Calculated properties

When a nearest-neighbor Zn_Al–Hf_Al pair in AlN (lowest-energy structure taken separately for each charge) is calculated with DD-r²SCAN (remark: its two charges lie on unlike sites or axes; not checked against measurements), the acceptor level (-/0) above E_v is 5.91 eV, the dε(0/-1)/dP, referenced to the VBM is 11 meV/GPa and the ∂(E_CBM − ε(0/-1))/∂P is 33 meV/GPa. We ran DFT-HSE06 on Pt on Zr's site in HfZrO4 (space group Cmmm) (remark: spin-orbit coupling matters here, and is left out; less sure for a partly filled d or f shell; the host's gap may be too narrow) and found that its donor level (0/+) above E_v is 0.83 eV, its donor level (0/+) below E_c is 4.53 eV, its transition level (4-/2-) above E_v is 4.00 eV and its transition level (4-/2-) below E_c is 1.36 eV. We ran DD-r²SCAN on Au_Ga in β-Ga2O3 (6-fold O-coordinated Ga site, mean distance 2.00 Å, total magnetic moment 0 μB for q = +2 and 1 μB for q = +1) and found that its double donor level (+/2+) above E_v is 1.90 eV and its double donor level (+/2+) below E_c is 3.64 eV. We ran HISS on a nearest-neighbor H_i–Cu_Ga pair in GaAs (overall spin moment 1 μB when the defect charge is 0, 0 μB when it is -1) (remark: this method missed its lab check) and found that its acceptor level (-/0) above E_v is 0.23 eV and its acceptor level (-/0) below E_c is 1.49 eV. We ran DFT-r2SCAN on V_Zn in zinc-blende ZnS (overall spin moment 1 μB when the defect charge is -1, 0 μB when it is -2) (remark: one charge is never the lowest (negative U); less sure for a partly filled level; this method missed its lab check) and found that its double acceptor level (2-/-) above E_v is 0.60 eV and its double acceptor level (2-/-) below E_c is 2.10 eV. When Sr on Ti's site in rutile TiO2 (space group P42/mnm) is calculated with r²SCAN with HSE06 band edges (remark: the host's gap is unsure; the carriers probably lie mostly on the host's atoms), the transition level (2-/0) above E_v is 0.84 eV and the transition level (2-/0) below E_c is 2.53 eV. We ran DFT-HSE06 on a nearest-neighbor Cu_i–Sn_Hf pair in m-HfO2 (lowest-energy structure taken separately for each charge) (remark: not checked against measurements) and found that its transition level (-/+) above E_v is 4.13 eV, its dε(+1/-1)/dP, referenced to the VBM is 36 meV/GPa and its ∂(E_CBM − ε(+1/-1))/∂P is -35 meV/GPa. When As_Zn in tetragonal ordered Mg0.5Zn0.5Se (space group P-4m2, no. 115) (ordered phase of the alloy) is calculated with G0W0 from r²SCAN + r²SCAN+rVV10 relaxation energies (remark: the host's gap may be too narrow; not converged with the cell's size; not checked against measurements), the donor level (0/+) above E_v is 2.25 eV and the acceptor level (-/0) above E_v is 2.74 eV. When Ta_i in cubic ordered Mg0.125Zn0.875Se (space group F-43m, no. 216) (ordered phase of the alloy) is calculated with DD-RSH-CAM (remark: a lower state may be missing; spin-orbit coupling matters here, and is left out; less sure for a partly filled d or f shell; a charge may not be stable; an unsure finite-size correction; this method missed its lab check), the transition level (3+/5+) above E_v is 0.06 eV and the transition level (3+/5+) below E_c is 3.14 eV. When vanadium (V, which isn't a vacancy) on Ta's site in ferroelectric LiTaO3 (space group R3c) is calculated with G0W0 from r²SCAN + r²SCAN relaxation energies (remark: less sure for a partly filled d or f shell; the host's gap is unsure; not converged with the cell's size; not checked against measurements), the acceptor level (-/0) above E_v is 3.30 eV. When Pb_Al in alpha-Al2O3 (space group R-3c, no. 167) (overall spin moment 1 μB when the defect charge is 0, 0 μB when it is -1) is calculated with DFT-HSE06, the acceptor level (-/0) above E_v is 4.31 eV and the acceptor level (-/0) below E_c is 3.81 eV. When Ta_i in GaN (spin magnetic moments of 1 and 0 μB in charge states +2 and +1, respectively, metastable in charge state +2) is calculated with DFT-r2SCAN (remark: the same atoms are lower as another defect; this method missed its lab check), the double donor level (+/2+) above E_v is 1.42 eV and the double donor level (+/2+) below E_c is 0.94 eV. When Rh_Ga in tetragonal ordered Ga0.5Al0.5Sb (space group P-4m2, no. 115) (ordered phase of the alloy) is calculated with DD-RSH-CAM (remark: spin-orbit coupling matters here, and is left out; less sure for a partly filled d or f shell; a charge may not be stable), the double acceptor level (2-/-) above E_v is 1.04 eV and the double acceptor level (2-/-) below E_c is 0.12 eV. We ran r²SCAN+rVV10 on r²SCAN geometries on an additional iridium atom in the amorphous WO3 matrix (ground-state site in each structural model, averaged over models) (remark: not checked against measurements; a learned potential made the glass; charge or spin leaves the guest in some cells) and found that its triple donor level (2+/3+) above E_v is 1.93 eV. We ran DD-r²SCAN on Fe_Zr in monoclinic ZrO2 (space group P21/c, no. 14) (overall spin moment 6 μB when the defect charge is +2, 5 μB when it is +1) (remark: the host itself traps this carrier about as well) and found that its double donor level (+/2+) above E_v is 0.81 eV and its double donor level (+/2+) below E_c is 5.20 eV. When interstitial Mn in GaAl7N8 (space group Cm) (an ordered alloy) is calculated with DD-RSH-CAM (remark: a lower state may be missing; less sure for a partly filled d or f shell; a charge may not be stable; this method missed its lab check), the transition level (3+/4+) above E_v is 0.18 eV, the transition level (3+/4+) below E_c is 5.80 eV, the acceptor level (-/0) above E_v is 5.46 eV, the acceptor level (-/0) below E_c is 0.53 eV, the double acceptor level (2-/-) above E_v is 5.55 eV and the double acceptor level (2-/-) below E_c is 0.44 eV. We ran HISS on Cl on P's site in zinc-blende GaP (space group F-43m) (net spin 0 μB at charge +2 and 1 μB at charge +1) (remark: one charge is never the lowest (negative U); this method missed its lab check) and found that its double donor level (+/2+) above E_v is 1.92 eV and its double donor level (+/2+) below E_c is 0.62 eV. When interstitial Pt in MgAl2O4 spinel (space group Fd-3m) is calculated with DD-RSH-CAM (remark: a lower state may be missing; spin-orbit coupling matters here, and is left out; less sure for a partly filled d or f shell; the host's gap may be too wide; the guest may have taken a host atom's site; this method missed its lab check), the transition level (2+/4+) above E_v is 3.53 eV and the transition level (2+/4+) below E_c is 5.71 eV. We ran rev-vdW-DF2 on C_Te–V_Te complex with both defects in the same Te plane of free-standing monolayer 2H-MoTe2 (remark: such values missed their lab check) and found that its double acceptor level (2-/-) above E_v is 1.39 eV, its double acceptor level (2-/-) below E_c is -0.28 eV and its (-1/-2) transition level referenced to vacuum is -3.69 eV. When Be_Zn in orthorhombic ordered Mg0.5Zn0.5O (space group Pmc21, no. 26) (ordered phase of the alloy) is calculated with r²SCAN with HSE06 band edges + a polaron self-interaction correction (remark: the host's gap may be too narrow), the donor level (0/+) above E_v is 0.45 eV and the donor level (0/+) below E_c is 3.41 eV. We ran DD-RSH-CAM on Mn_Si in tetragonal HfSiO4 (space group I41/amd, no. 141) (remark: less sure for a partly filled d or f shell; the carriers may be the host's own; a charge may not be stable; this method missed its lab check) and found that its transition level (+/3+) above E_v is 0.69 eV and its transition level (+/3+) below E_c is 8.21 eV. We ran DFT-HSE06 on Ru on C's site in Si2CN4 (space group Aea2) (remark: less sure for a partly filled d or f shell; the carriers may be the host's own; a charge may not be stable; the host's gap may be too narrow) and found that its double acceptor level (2-/-) above E_v is 4.18 eV, its double acceptor level (2-/-) below E_c is 1.61 eV, its transition level (4-/2-) above E_v is 5.30 eV and its transition level (4-/2-) below E_c is 0.48 eV. We ran DFT-r2SCAN on Bi_In in InP (lowest-energy structure taken separately for each charge) (remark: one charge would lose its carrier to a band) and found that its double donor level (+/2+) above E_v is 0.00 eV, its dε(+2/+1)/dP, referenced to the VBM is 4 meV/GPa and its ∂(E_CBM − ε(+2/+1))/∂P is 81 meV/GPa. When amorphous gallium zinc oxide (Ga:Zn = 1:2 in atomic ratio) with interstitial oxygen (site adopting a peroxide structure at charge 0, where one O sits 1.94 and 1.94 Å from two Ga and the other 2.05 and 2.06 Å from two Zn) is calculated with DFT-HSE06 (remark: a learned potential made the glass; not checked against measurements, and a related check on crystals missed; one site in one model; a lower form exists; includes a lasting rearrangement of the glass), the transition level (2-/0) above E_v is 1.23 eV.